Computed values

Zr₄Ni₄AlGaSb₂ (I-4) by PET-OMat-S (machine-learned potential) => shear sound speed (polycrystalline) 3.175 km/s, Debye temperature Θ_D from the average sound velocity 398.4 K
SnGe (P-6m2) by GFN1-xTB (tight binding) => mean atomic volume 28.7 Å3/atom
CsRbTe (P4₂/mmc) by rSCAN => mean atomic volume 56.6 Å3/atom
NbPd₂ (Immm) by PBEsol+DMFT => calculated electronic band gap 0.00 eV
Al₄P₃Bi (R3m) by rev-vdW-DF2 => mean atomic volume 23.3 Å3/atom
CaMg₂Bi₂ (P-3m1) by hybrid DFT (HSE06) => calculated electronic band gap 1.08 eV
MAX-phase Ta₂GaC, -1.2% biaxial strain in the (0001) plane by MS-PBEl => calculated electronic band gap 0.00 eV
BaSr₂Pb₃SeS₅ (Cm) by DFT-PBEsol => ε_s 29.0
Mg₅In (R32) by DFT (r2SCAN) => density of states N(E) averaged over approximately E_F ± 0.2 eV 0.405 states/eV per atom, direction-averaged Drude plasma frequency 6.447 eV, unscreened plasma energy in the basal plane 6.206 eV, Drude plasma energy ħω_p along the c axis 6.902 eV, directionally averaged resistivity–mean free path product 12.13 10⁻¹⁶ Ω m², basal-plane ρλ 12.86 10⁻¹⁶ Ω m²
AgGa2AsSe2 (I-4m2) by vdW-DF-C09 => enthalpy of formation -0.33 eV atom⁻¹
RbNaTeCl₆ (P312), -3.6% uniaxial strain along [1-100] by PET-OMat-S (machine-learned potential) => strain energy E_s 1.381 meV atom⁻¹, uniaxial stress σ (positive in tension) -0.349 GPa
MnFeCoNi (I-4m2) by DFT (r2SCAN) (remark: doubtful: it relaxed to a cell whose proportions differ from the given one's by over 8%) => net magnetization 2.25 Bohr magnetons per atom; vs measured: MnFeCoNi (fcc, Fm-3m): saturation moment per atom 0.19 μB (as-cast, not at 0 K)
InGa₂AlP₄ (P-42m), -0.5% biaxial strain in the (001) plane by DD-r²SCANH => calculated electronic band gap 2.35 eV
Pt3TeSSe4 (P3m1) by rVV10 => lowest optical phonon frequency at Γ (imaginary shown as negative) 27.72 cm^-1
Ti₂NbMg (P4/mmm) by PET-OMat-S (machine-learned potential) => lowest optical phonon frequency at Γ (imaginary shown as negative) 150.2 cm^-1
SnGe₂Si₅ (R3m) by DFT (r2SCAN) => mean atomic volume 22.4 Å3/atom
Zr₂TiTe₆ (C2/m) by rVV10 => enthalpy of formation -0.77 eV atom⁻¹
Be2Zn4S2Te3Se (C2) by hybrid DFT (HSE06) => calculated electronic band gap 2.32 eV
CdSnGeO₂Br₂ (Cm) by r²SCAN+rVV10 => electron effective mass m* 0.50 m_0
Ca₂Ga₂S₅ (P-3m1) by rVV10 => lowest optical phonon frequency at Γ (imaginary shown as negative) 40.64 cm^-1
Zr₂SnS₂Se₄ (P3m1), -1.2% uniaxial strain along [11-20] by rVV10 => mean atomic volume 25.2 Å3/atom
BaAlGaSe4 (Ama2), +3% uniaxial strain along [001], other dimensions held by DFT-PBEsol (remark: without LO-TO splitting) => highest Γ-point phonon frequency 373 cm^-1
La₂InFeO₆ (R-3) by MS-PBEl (remark: not the ground state) => maximum local spin moment 2.804 μ_B
TaCoRh (C2/m) by PET-OMat-S (machine-learned potential) => lowest optical phonon frequency at Γ (imaginary shown as negative) 101.7 cm^-1